Calculated properties

hexagonal BaAu2Si (P6_3/mmc)
functional: DFT (PBEsol)
formation energy: -0.47 eV per atom

Ca2TaO4 (I4/mmm)
functional: DFT (r2SCAN)
formation energy: -3.05 eV per atom

cubic ZnAg7 (Fm-3m)
functional: SevenNet-0 (machine-learned potential)
formation energy: -0.02 eV per atom

tetragonal Au12Zn3Sn (P4/mmm)
functional: PET-OMAD-S (machine-learned potential)
formation energy: -0.11 eV per atom

Ti4W5 (P-3m1)
functional: PET-OMAD-S (machine-learned potential)
formation energy: 0.01 eV per atom

trigonal Cd6Be2Se5Te3 (P3m1)
functional: PET-OMAD-S (machine-learned potential)
formation energy: -0.45 eV per atom

BaPd3Ge (Imma)
functional: hybrid DFT (HSE06)
formation energy: -0.78 eV per atom

RuCu4Ni (Amm2)
functional: DFT (PBEsol)
formation energy: 0.14 eV per atom

trigonal RbCoGaF6 (P-31m)
functional: DFT (r2SCAN)
formation energy: -2.59 eV per atom

monoclinic Ba2Os3O8 (C2/m)
functional: DFT (r2SCAN)
formation energy: -1.62 eV per atom

LaYGeN2O2 (P3m1)
functional: DFT (PBEsol)
formation energy: -1.77 eV per atom

orthorhombic PbMg2ZnTe4 (Pmm2)
functional: DFT-LDA
formation energy: -0.46 eV per atom

orthorhombic Al2B2N3As (Imm2)
functional: r2SCAN+rVV10
formation energy: -0.56 eV per atom

Rb2Sn2PBi (P3m1)
functional: hybrid DFT (HSE06)
formation energy: -0.27 eV per atom

trigonal ordered Ga0.875Al0.125S (P3m1)
functional: rSCAN
remark: doubtful: it includes the strain energy of another functional's geometry
formation energy: -0.82 eV per atom

hexagonal RbKHgSb (P6_3mc)
functional: DFT (PBEsol)
formation energy: -0.27 eV per atom